Within LDA, Ge₂SnTeS₃ in Cm, no. 8 (remark: doubtful: it includes the strain energy of another functional's geometry) is found to have a mixing enthalpy with respect to C2/m Ge₂SnTe₄ and C2/m Ge₂SnS₄ of 20.51 meV atom⁻¹.